Simulation summary

Ti6Al2N (Fm-3m) / HSE06 / average DOS within approximately ±0.4 eV of the Fermi level: 0.835 states/eV per atom
TaSnS2Se2 (P-3m1) / HSE06+D3(BJ) / average DOS within approximately ±0.4 eV of the Fermi level: 0.229 states/eV per atom
TaMn2S6, As substituting for S (next to 2 Mn and 1 Ta) in a sheet, 1 in 18 / AM05 / average DOS within approximately ±0.4 eV of the Fermi level: 0.427 states/eV per atom / near-E_F spin polarization: -38.68 % / total spin magnetic moment of the cell: 13.69 μB / highest spin moment of any atom: 2.336 μB
MoNi2Al (P4/mmm) / N12 / average DOS within approximately ±0.4 eV of the Fermi level: 0.759 states/eV per atom
Cr3MoFe2 (Amm2) / SCAN+rVV10 (remark: doubtful) / average DOS within approximately ±0.4 eV of the Fermi level: 0.568 states/eV per atom / near-E_F spin polarization: 9.58 % / highest spin moment of any atom: 2.416 μB
fcc Ir, substitutional Ag impurity (Ag_{Ir}), 1.85% Ag / r²SCAN / average DOS within approximately ±0.4 eV of the Fermi level: 0.892 states/eV per atom
V15Co (Cmmm), neutral vanadium vacancy (Vac_{V}) (site 2 of 7), 32-atom cell / r2SCAN+rVV10 / average DOS within approximately ±0.4 eV of the Fermi level: 1.408 states/eV per atom
ordered Mg0.5Hg0.5F (R-3m) / PBEsol / average DOS within approximately ±0.4 eV of the Fermi level: 0.088 states/eV per atom
FeMnPtPd2Ni3 (Pm) / r2SCAN+rVV10 / average DOS within approximately ±0.4 eV of the Fermi level: 0.727 states/eV per atom / near-E_F spin polarization: -56.83 % / highest spin moment of any atom: 3.856 μB / mixing energy relative to FePt2Pd2Ni3 and FeMn2Pd2Ni3 in the P2/m structure: 6.897 meV per atom
W2Mo5CrN8 (P3m1) / PBEsol / average DOS within approximately ±0.4 eV of the Fermi level: 0.463 states/eV per atom
Sr3Nb4O12 (Im-3), neutral Sr vacancy, 38-atom cell / HSEsol / average DOS within approximately ±0.4 eV of the Fermi level: 0.137 states/eV per atom
Mo3Al8 (C2/m), Li substituting for Al (site 4 of 4), 1 in 24 / r2SCAN+SOC / average DOS within approximately ±0.4 eV of the Fermi level: 0.281 states/eV per atom